| Compound | Symmetry | Method | Remark | net spin moment [μB/atom] |
|---|---|---|---|---|
| Ta9Co8CuGa2Ge7 | I-4m2, no. 119 | r²SCAN | - | 0.0 |
| TmPdGa2 | Cmcm, no. 63 | r²SCAN | 4f moments left out | 0.0 |
| PbBiAsF2 | R3m, no. 160 | rev-vdW-DF2 | - | 0.0 |
| Tl2HgSnTe4 | I-42m, no. 121 | r2SCAN+rVV10 | - | 0.0 |